Computed values

At the r²SCAN level, an In atom (bonded to 6 O; 2.34 Å from the defect) at an O vacancy (charge +2; the missing O was bonded to 4 In; nearest metals In at 2.3 Å, In at 2.7 Å, In at 2.7 Å, In at 2.8 Å and In at 3.4 Å) in amorphous In-Zn-O with In:Zn = 5:1 (remark: such values missed their lab check, which had only other elements; a learned potential made the glass) shows a ¹¹⁵In quadrupolar coupling constant C_Q of 163 MHz and an asymmetry parameter of the nuclear quadrupole interaction of 0.84.